Calculated properties

Crystal, Case, Theory, Remark, Result
H-terminated GaN(0001) apart from the reaction site, "reaction Zn(C2H5)2(g) + NH2* → NH(ZnC2H5)* + C2H6(g) (exchange with a surface group; the two bonds swap partners) at a surface Ga atom, 0.75 ML H coverage, H on an adjacent Ga, 1.05 nm² surface cell", HSE06-D3(BJ)//r2SCAN+rVV10, not checked against measurements; the surface rearranged as it relaxed, "E_ads before reaction (negative = bound) -0.87 eV; energy of reaction between isolated reactants and isolated products -0.76 eV; energy of reaction from isolated reactants to adsorbed products, before any product desorbs -1.31 eV; energy required to desorb the gaseous product 0.55 eV"
"Ge(110), with one H on each top Ge atom", "etch step (*Ge)(*GeH)Ge(OH)2 + H2O(g) → (*GeH)Ge(OH)3 + *GeH (H2O breaking the Ge-Ge back bond; once the site has reacted with 1 H2O), 1.36 nm² cell", r2SCAN+rVV10, not checked against measurements, adsorption energy E_ads before reaction (negative = exothermic) -0.48 eV; reaction energy from separated reactants to product -0.39 eV
pristine Al(111) surface, "reaction Ni(CO)4 → Ni(CO)3* + CO* (dissociative adsorption), surface cell area 1.10 nm²", rev-vdW-DF2//r2SCAN+rVV10, not checked against measurements, "E_ads before reaction (negative = bound) -0.48 eV; reaction energy relative to the separated reactants -0.82 eV; reaction energy relative to the separated reactants, product at the best site found -0.83 eV"
"amorphous-phase HfO2, θ(F) = 6.7 nm⁻²", "ligand transfer F* + B(CH3)3 → CH3* + BF(CH3)2, which hands CH3 to a top Hf atom (originally bonded to 5 F and 1 O), surface unit cell of 1.19 nm²", r2SCAN+rVV10, "not checked against measurements; one patch of a glass that a learned potential made; the surface is metastable, as it has a lower form", "E_ads before reaction (negative = bound) -0.70 eV; E_rxn, isolated reactants to isolated products 0.70 eV; energy of reaction from the isolated reactants to the adsorbed products, without desorption 0.19 eV; E_des(product) 0.51 eV"
"Si(100)-(2×1), with one Cl on each dimer atom", "etch step (*Si)2(*SiCl)SiCl + HCl(g) → (*Si)(*SiCl)SiCl2 + *SiH (HCl breaking the Si-Si back bond; doped with P; P in place of a subsurface Si, two bonds from the site), 1.18 nm² cell", rev-vdW-DF2//r2SCAN+rVV10, "not checked against measurements; a state is metallic, and so sensitive to the k-mesh", adsorption energy E_ads before reaction (negative = exothermic) -0.11 eV; reaction energy at the most favourable site found (product relative to separated reactants) 0.08 eV
"(0001)-oriented SiO2 in the α-quartz phase with an uncovered, siloxane-bridged surface", "reaction WF6 → WF5* + F* (dissociative adsorption), 1.44 nm² surface cell", HSE06-D3(BJ)//r2SCAN+rVV10, not checked against measurements, adsorption energy E_ads of the reactant (negative = exothermic) -0.33 eV; ΔE from the isolated reactants to the product at the lowest-energy site found 1.27 eV
bare InAs(110), "reaction WF6 → WF5* + F* (dissociative adsorption), 1.57 nm² cell", HSE06-D3(BJ)//r2SCAN+rVV10, not checked against measurements, E_ads before reaction (negative = bound) -0.68 eV; reaction energy relative to the separated reactants -0.22 eV
otherwise H-covered Si(001)-2×1 with rebonded SB steps, "reaction B2H6(g) → BH3* + BH3(g) (dissociative adsorption) at two neighbouring rebonded atoms at a step's foot (bare Ge and bare Ge), 4.73 nm² cell", rev-vdW-DF2//r2SCAN+rVV10, not checked against measurements, E_ads before reaction (negative = bound) -0.29 eV; energy of reaction between isolated reactants and isolated products 0.65 eV